DFT results

r2SCAN+rVV10 run on orthorhombic perovskite cesium calcium iodide finished: V/N = 44.6 Å³/atom
r2SCAN run on VNi5 [C2/m] finished: heat of formation = -0.10 eV per atom
HSE06 run on YAlS₃ [Pnma, #62] finished: calculated smallest direct gap = 3.48 eV
r2SCAN+rVV10 run on HfSeS [P2/m, #10], (101̄) surface plane finished: surface energy γ = 0.30 J m-2
r2SCAN run on CrB-type yttrium monosilicide [Cmcm, #63], (010) surface plane finished: vacuum work function = 2.32 eV
the study of a defect (r2SCAN, against HSE06's band edges) run on NaBiS₂ (sodium bismuth sulfide) [R3̄m, #166], hydrogen interstitial (Hᵢ) finished: defect formation energy at mid-gap under the most favorable growth conditions = 1.07 eV, ΔE_form(H_i, q = +1) at the VBM = 0.01 eV
PBE run on Heusler Ni₂MnGe [Fm3̄m, #225] finished: heat of formation = -0.20 eV per atom
r2SCAN run on Ag₃O [P6₃/m, #176] finished: calculated density = 9.30 g/cm3, formation energy with respect to competing phases = 173 meV atom⁻¹, cohesive energy = 2.82 eV per atom, DOS(E_F) = 0.23 per eV per atom
HSE06 defect energies in mass-action equilibrium run on crystal of Cu₂O with sodium doping of 10^18 per cm³, thermally annealed at 400 °C following 1100 °C growth at anion share 1 under hydrogen at 10^0 bar (remark: hydrogen from H2 or its compound with the anion, whichever gives it the lower chemical potential) finished: log10 of the number of compensating elementary charges per cm³ = 15.61
r2SCAN run on BeWN₂ [P6₃mc, #186], (101̄0) surface plane, another cut finished: surface energy γ = 3.82 J m-2
r2SCAN+rVV10 run on LaPdBi [P63mc] finished: total magnetic moment per atom = 0.00 μB/atom
r2SCAN run on YNiRuGe2 [I-4m2], (105) surface, no spin finished: surface energy γ = 1.40 J m-2
r2SCAN run on CuRhTe₂ [P3̄m1, #164] finished: V/N = 20.4 Å³/atom
Our DFT code (PBE-D3) run on SiO₂ in the CHA framework with CF₂ at 2 bridging sites finished: DC dielectric constant = 3.01, magnitude of the H₂O adsorption energy = 41.0 kJ mol⁻¹, calculated density = 1.61 g/cm3
r2SCAN run on Pd₄As₃Se₅ [R3, #146] finished: total magnetic moment per atom = 0.00 μB/atom
r2SCAN run on CaICl (calcium chloride iodide) [P4/nmm, #129] finished: heat of formation = -2.18 eV per atom
PBE run on Ca2Ir [I4/mcm] finished: heat of formation = -0.29 eV per atom
HSE06 run on RbGaO₂ [R3̄m, #166] finished: calculated energy gap = 4.74 eV
VASP (PBEsol with hybrid band edges) run on SnSe with 10^19.08 sodium dopant atoms per cubic centimetre, synthesized at 310 °C with the anion share set to 1 finished: base-10 logarithm of the hole concentration per cm³ = 19.08, log10 of the number of compensating elementary charges per cm³ = 12.71, μ − μ_sat = -0.0950 eV
r2SCAN+rVV10 run on Hf₂Pb [P4/nmm, #129] finished: total magnetic moment per atom = 0.12 μB/atom
the study of a defect (r2SCAN, against HSE06's band edges) run on Rb₃GaO₃ [C2/m, #12], oxygen-site nitrogen (NO) finished: defect formation energy at mid-gap under the most favorable growth conditions = 2.00 eV
PBE run on antiperovskite Sc₃InN, (111) surface plane finished: surface energy γ = 1.67 J m-2
the study of a defect (r2SCAN+rVV10, against HSE06's band edges) run on ordered Cs₀.₂₅K₀.₇₅S [P3̄m1, #164], hydrogen interstitial (Hᵢ) finished: defect formation energy at mid-gap under the most favorable growth conditions = 0.62 eV
r2SCAN run on TiMo₃ [Pm3̄n, #223] finished: V/N = 15.9 Å³/atom